First-principles data

Task: estimate the r2SCAN+rVV10 result for the reaction Te (adatom) + As (top layer) → Te (top layer) + As (adatom) (incorporation of an adatom) on clean (110) surface of AlAs (1.36 nm² supercell) (remark: charges from the smooth valence density).
Answer: Bader charge of the Te atom (as an adatom) -0.51 e and Bader charge of the Te atom (in the top layer) -1.27 e